Computed values

According to r²SCAN, the (11-20) surface of Ta3C2 [R-3m] (6.2 Å film) has an E_surf of 3.7 J/m^2.

According to EAM (force field), the (001) surface plane of Pt2NiCu3 intermetallic [I41/amd] (film thickness 5.5 Å) has an E_surf of 2.5 J/m^2.

According to GGA-PBEsol, the (110) surface of MnGaSi [I4/mmm] (8.3 Å film) has an E_surf of 1.9 J/m^2.

According to vdW-DF2, the (100) surface of PrRh2Si2 [I4/mmm] (4.0 Å film) (remark: doubtful: it includes the strain energy of another functional's geometry) has an E_surf of 1.3 J/m^2.

At the r²SCAN level, the (100) surface plane of Ti2Al5 intermetallic [C2/m] (film thickness 5.7 Å) shows an E_surf of 1.9 J/m^2.

At the LDA level, the (101) surface plane of ZrCr2Al4 intermetallic [I4/mmm] (film thickness 7.9 Å) (remark: doubtful: it includes the strain energy of another functional's geometry) shows an E_surf of 1.9 J/m^2.

At the HSE06 level, the (001) surface of KMnO4 [Pnma] (11.1 Å film) shows an E_surf of 0.1 J/m^2.

At the GGA-PBEsol level, the (100) surface plane of barium ruthenium oxide (BaRu2O6) [Pbam] (film thickness 9.0 Å) shows an E_surf of 0.9 J/m^2.

At the GGA-PBEsol level, the (100) surface plane of MgAg2GeO4 [I-4] (film thickness 12.5 Å) shows an E_surf of 0.9 J/m^2.

At the r²SCAN+rVV10 level, the (010) surface plane of α-lithium azide (film thickness 11.5 Å) shows an E_surf of 0.4 J/m^2.

According to PET-OMat-S (machine-learned potential), the (101) surface plane of manganese aluminum [P4/mmm] (film thickness 6.4 Å) has an E_surf of 1.7 J/m^2.

According to r²SCAN, the (010) surface of Li2CdGeS4 [Pmn21] (13.6 Å film) has an E_surf of 0.3 J/m^2.

At the PBEsol+D3(BJ) level, the (010) surface plane of strontium tin sulfide (SrSnS2) [P21/m] (film thickness 4.1 Å) (remark: doubtful: it includes the strain energy of another functional's geometry) shows an E_surf of 0.8 J/m^2.

At the HSE06 level, the (110) surface plane of Pt4Sn intermetallic [I4/m] (film thickness 8.9 Å) (remark: doubtful: it includes the strain energy of another functional's geometry) shows an E_surf of 1.8 J/m^2.

At the MACE-MPA-0 (machine-learned potential) level, the (110) surface of CoNiCuAl3 [P4mm] (6.1 Å film) shows an E_surf of 1.5 J/m^2.

According to GGA-PBEsol, the (110) surface plane of La4YAu5 intermetallic [P4/mmm] (film thickness 5.2 Å) has an E_surf of 0.9 J/m^2.